Computed values

Formula	Case	Method	Remark	Thermochemical threshold energy at 0 K [eV]
gas-phase ion-pair formation e⁻ + PhPO3H2 → Ph⁺ + PO(OH)2⁻ + e⁻	parent molecule: phenylphosphonic acid	CCSD(T)//ωB97X-D3(BJ)	not checked against measurements	10.24
gas-phase dissociative ionization e⁻ + ScCl2(NMe2) → ScCl2⁺ + NMe2 + 2 e⁻	-	ωB97M-V//ωB97X-D3(BJ)	not checked against measurements	10.99
the gas-phase dissociative electron attachment e⁻ + SbH2(OSiMe3) → SbH(OSiMe3) + H⁻	-	CCSD(T)//ωB97X-D3(BJ)	not checked against measurements	1.99
the gas-phase dissociative electron attachment e⁻ + Ta(NtBu)Cl → Ta(NtBu) + Cl⁻	-	CCSD(T)//ωB97X-D3(BJ)	not checked against measurements	0.90
gas-phase dissociative electron attachment e⁻ + Sc(NH2)(OEt)2 → Sc(NH2)(OEt) + OEt⁻	-	ωB97M-V//ωB97X-D3(BJ)	not checked against measurements	3.42
gas-phase electron-impact dissociative ionization e + GaCl2(NiPr2) → GaCl2⁺ + NiPr2 + 2e	-	r2SCAN-D4//ωB97X-D3(BJ)	not checked against measurements	11.15
gas-phase ion-pair formation e⁻ + MgPh2 → MgPh⁺ + Ph⁻ + e⁻	-	ωB97M-V//ωB97X-D3(BJ)	not checked against measurements	8.55
gas-phase ion-pair formation e⁻ + Sc(vinyl)3 → Sc(vinyl)2⁺ + C2H3⁻ + e⁻	-	CCSD(T)//ωB97X-D3(BJ)	not checked against measurements	8.65
the gas-phase dissociative ionization e⁻ + SbCl2(SMe) → SbCl2 + SMe⁺ (rearranged) + 2 e⁻	-	CCSD(T)//ωB97X-D3(BJ)	not checked against measurements	10.41
the gas-phase dissociative ionization e⁻ + Sc(SMe)3 → Sc(SMe)2⁺ + SMe + 2 e⁻	-	CCSD(T)//ωB97X-D3(BJ)	not checked against measurements	9.95
gas-phase dissociative electron attachment e⁻ + AuCl(PMe3) → Au(PMe3)⁻ (as loosely held pieces) + Cl	-	CCSD(T)//ωB97X-D3(BJ)	not checked against measurements	3.28
the gas-phase dissociative electron attachment e⁻ + Ge(OH)(OtBu) → Ge(OH)⁻ + OtBu	-	CCSD(T)//ωB97X-D3(BJ)	not checked against measurements	3.54
gas-phase dissociative electron attachment e⁻ + As(OH)(OiPr)2 → As(OiPr)2⁻ + OH	-	r2SCAN-D4//ωB97X-D3(BJ)	not checked against measurements	2.84
Cr(CO)5⁻ + N2⁺ ion-pair channel of gas-phase Cr(CO)5(N2) under electron impact	-	PBE0-D3(BJ)//ωB97X-D3(BJ)	not checked against measurements	14.45
gas-phase electron-impact dissociative ionization e + P(NCO)3 → P(NCO)2⁺ + NCO + 2e	-	CCSD(T)//ωB97X-D3(BJ)	not checked against measurements	11.43
gas-phase ion-pair formation e⁻ + TeH(NEt2) → Te(NEt2)⁺ + H⁻ + e⁻	-	B2GP-PLYP-D3(BJ)//ωB97X-D3(BJ)	not checked against measurements; a ground state's spin is unsure	9.10